DFT results

r²SCAN ΔSCF on r²SCAN+rVV10 geometries predicts that a C atom (bonded to O and 2 C, and to O of the surface) of intact adsorbed hexafluoroacetylacetone (enol) on hydroxylated m-HfO2(-111) termination (per nm²: 2.3 terminal OH, 2.3 μ-OH, 2.3 H2O) (surface coverage 0.76 nm⁻²) (remark: not checked against measurements; at best metastable, as a reacted form is lower; a bond of the surface opens) has a ΔEB(C 1s) vs. C bonded to O and 2 C in Hhfac(g) (heavy-neighbor distances 1.31, 1.36 and 1.52 Å) of -0.91 eV, an initial-state part of the C 1s shift (relative to C bonded to O and 2 C in gaseous Hhfac, 1.31, 1.36 and 1.52 Å from its heavy neighbours) of 0.08 eV and a final-state (screening) part of the C 1s shift (relative to C bonded to O and 2 C in gaseous Hhfac, 1.31, 1.36 and 1.52 Å from its heavy neighbours) of -0.99 eV.
PBEsol ΔSCF on r²SCAN+rVV10 geometries gives a C atom (in C9H24N3Zr; bonded to 3 H and N; 3.9 Å above the adsorbate-free surface's top heavy atom; one of 2 alike) of the adsorbed product of the step O-H* + Zr(NEtMe)4 → O-Zr(NEtMe)3* + HNEtMe on α-cristobalite SiO2(101) with 4.9 single silanols per nm² (coverage 0.61 per nm²) (remark: not checked against measurements; the product may have lower forms) a ΔEB(C 1s) referenced to the mean of 4 C atoms bonded to 3 H and N in gas-phase TEMAZ of -0.10 eV.